DFT results

Formula; Symmetry; System; experiment; Functional; Remark; Result
Al4Zr2C5; C2/m; -; -; DFT-r2SCAN; -; "lattice parameter a 5.788 Å; b 3.342 Å; c-axis lattice parameter 13.80 Å"
alpha-As2Te3; C2/m; Cr substituting for Te (site 3 of 3), 1 in 18; -; SCAN+rVV10; doubtful: the moment doesn't fit the electron count, so bands are partly filled on this k-mesh; calculated energy gap between occupied and unoccupied states 0.000 eV
Ti4NbCN4; R3m; neutral N vacancy (site 2 of 4), 40-atom cell; -; DFT-r2SCAN; -; "mean radial displacement of the defect's first coordination shell (positive outward) 0.063 Å; largest host-atom relaxation distance 0.103 Å"
rock-salt HfN; Fm-3m; Li substituting for Hf, 12.5% Li; -; WC; -; density of states within about 0.4 eV of the Fermi energy 0.214 states/eV per atom
Ta10Ge7; P-31m; -; -; DFT-PBEsol; -; frequency of the lowest Γ-point optical mode (negative values denote imaginary frequencies) 79.38 1/cm
Ba2FeWO6 double perovskite; Fm-3m; -; -; DFT-r2SCAN; doubtful: the run may have ended in a false, metastable or unconverged electronic or spin state; "density of states within about 0.4 eV of the Fermi energy 0.252 states/eV per atom; spin polarization around the Fermi energy -99.76 %"
Fe3Sn; -; slab model of the (10-10) surface, around 9 Å in thickness; -; DFT-PBEsol; -; vacuum work function 4.6 eV
Zr8Sn; -; (110) film, about 14 Å thick ({100} on the underlying cubic axes), with Sc for the outermost Zr; -; DFT-r2SCAN; -; vacuum work function 3.4 eV
Cd3ZnS2Te2; P3m1; -; -; DFT-HSE06; -; "lattice parameter a 4.324 Å; c-axis lattice parameter 14.17 Å; ρ 5.226 g cm⁻³; average distance from each atom to its closest neighbor 2.551 Å; minimum atomic pair distance r_min 2.349 Å"
Sr5S4Se; C2/m; -; -; DFT-PBEsol; -; "orientationally averaged effective hole mass (harmonic average) 0.488 mₑ; polycrystalline shear modulus in the Voigt-Reuss-Hill approximation 33.37 GPa; isotropic Young's modulus in the Voigt–Reuss–Hill (VRH) scheme 82.32 GPa; polycrystalline Poisson's ratio ν (Hill average) 0.233; longitudinal sound velocity v_l (polycrystalline) 4.935 km s⁻¹"
Ta2Al; -; (101) film, about 10 Å thick, with Co for the outermost Al; -; DFT-HSE06; -; density of states within about 0.2 eV of the Fermi energy 0.541 states/eV per atom
moissanite-6H (silicon carbide); -; Be replacing Si (site 3 of 3), on 1 of 24 sublattice sites; undoped SiC (6H, P63mc): band gap = 3.0 eV (300 K); DFT-r2SCAN; -; "calculated maximum gap around the Fermi energy 1.853 eV; calculated energy gap between occupied and unoccupied states 0.000 eV"
CaAuBi2 (100); I4/mmm; 7.0 Å slab; -; DFT-PBEsol; doubtful; density of states within about 0.2 eV of the Fermi energy 0.497 states/eV per atom
CaOCl; C2/m; -; -; vdW-DF-C09; -; frequency of the lowest Γ-point optical mode (negative values denote imaginary frequencies) 98.23 1/cm
Ca3Zn2Ga9; C2/m; Ba substituting for Ca (12-fold site), 1 in 6; -; DFT-r2SCAN; -; "lattice parameter a 13.61 Å; b 9.869 Å; c-axis lattice parameter 4.321 Å; average nearest-neighbor distance at the 12-coordinate dopant site 3.314 Å; relative change in volume per atom 3.243 %"
GeTiTe3; -; P substituting for Te in a sheet, 1 in 24; -; DFT-PBEsol; -; vacuum work function 4.6 eV
corundum-type indium(III) oxide; -; As replacing O, on 1 of 24 sublattice sites; -; DFT-HSE06; -; "calculated energy gap between occupied and unoccupied states 1.120 eV; total spin moment m_s of the cell 1 Bohr magnetons; maximum local spin moment 0.395 Bohr magnetons"
NpSeO5; P21/m; ultrathin sheet, 1 monolayer; -; HSE06+D3(BJ); doubtful: the result may owe much to the strain of another method's geometry; ionisation energy 8.1 eV
HfTi6SiC4; P-6m2; neutral missing Ti atom (site 3 of 3), 48-atom simulation cell; -; optB88-vdW; -; density of states within about 0.4 eV of the Fermi energy 0.463 states/eV per atom
Sc2MnGe2 (100); P4/mbm; 9.8 Å slab; -; HISS; "not the ground state; doubtful: it includes the strain energy of another functional's geometry"; surface formation energy 1.6 J m⁻²
CuInHfO4; Pmc21; neutral missing O atom (next to 2 Cu and 1 Hf), 28-atom simulation cell; -; DFT-r2SCAN; -; density of states within about 0.4 eV of the Fermi energy 0.182 states/eV per atom
Al3AsSb2; P63mc; -; -; DFT-r2SCAN; -; orientationally averaged effective hole mass (harmonic average) 0.258 mₑ
InAlPSb; P3m1; -; -; PET-OMAD-S (machine-learned potential); -; cell volume per atom 27 Å^3/atom
SrCuO2; Cmcm; Ru replacing Cu, on 1 of 8 sublattice sites; -; DFT-HSE06; -; "density of states within about 0.4 eV of the Fermi energy 0.077 states/eV per atom; maximum local spin moment 1.907 Bohr magnetons"